1. Zr5S7 (P-1): r2SCAN ratio of the second-greatest to the greatest of the three principal plasma energies 0.81, share of sunlight that a flat surface absorbs 43 %, transmittance of daylight through a film 10 nm thick 63 %, plasmonic quality −ε1/ε2 at 633 nm 1.08, reflectance at 633 nm 64 %, contrast of the reflectance between polarisations at 633 nm 9 points